Simulation summary

Compound & Symmetry & Case & Method & Remark & Result & observed \\
\hline
rock-salt LiCl (001) & No. 225 & 7.7-Å-thick slab & PBE+D3 & - & surface energy 0.37 J m⁻² & - \\
MoWSi4 & Cmmm & (010) surface, 11.7 Å film & LDA & - & DOS near EF (about ±0.2 eV) 0.403 states/eV per atom & - \\
InN (110) & No. 216 & 5.3-Å-thick slab & PBEsol & - & ionisation energy 5.24 eV & - \\
ordered Ge0.5Si0.5O2 (010) & No. 18 & 4.7-Å-thick slab & MS2 & - & theoretical electronic band gap 4.11 eV & - \\
epsilon-ZrH2 & - & neutral zirconium vacancy (V_Zr), 24-atom simulation cell, H-rich chemical potentials & PBEsol & doubtful: the cell, or its vacuum, may be too small for this result & E_form 1.27 eV & - \\
LiBC5 (010) & No. 38 & 11.5-Å-thick slab & RPBE & - & conduction band minimum below the vacuum level 4.82 eV & - \\
PbSn4Se5 (100) & No. 139 & 6.3-Å-thick slab & MACE-MPA-0 (machine-learned potential) & - & surface energy 0.41 J m⁻² & - \\
2H-SiC (10-10) & - & 10.7 Å thick hydrogen-passivated film & HSEsol & - & theoretical lowest direct band-gap energy E_dir 3.961 eV & bulk SiC (cubic, F-43m): smallest direct gap = 6.0 eV (300 K) \\
Ni & No. 225 & - & LDA & - & DOS near EF (about ±0.2 eV) 1.594 states/eV per atom; average Fermi velocity 3.005 10⁵ m/s; spin polarization around the Fermi energy -79.77 %; maximum local spin moment 0.638 Bohr magnetons & ordered moment = 0.6 μB (fcc, for Ni, 0 K, neutron diffraction) \\
Ga3PO7 & No. 160 & neutral interstitial lithium (Li_i), simulation box of 33 atoms & LDA & - & largest displacement magnitude among host-lattice atoms 0.159 Å & - \\
ordered CdS0.75Se0.25 (010) & No. 8 & 6.4-Å-thick slab & PBE0@PBE & - & theoretical lowest direct band-gap energy E_dir 3.485 eV & - \\
HfNbAlC & P-3m1 & neutral Hf-on-Nb antisite, 32-atom cell, from the pure elements & PBEsol & - & E_form -0.36 eV & - \\